With r2SCAN+rVV10, we obtain for SnPdTe [P213] a net magnetic moment μ of 0.00 μB per atom.
With GGA-PBEsol, we obtain for PbMnO4B [Pnma] a net magnetic moment μ of 0.00 μB per atom.
Calculations on Al2NiY6 [Fm-3m] with r²SCAN (remark: the magnetic order is undecided) yield a net magnetic moment μ of 0.21 μB per atom.
Calculations on MoNa4O5 [F-43m] with r²SCAN yield a net magnetic moment μ of 0.00 μB per atom.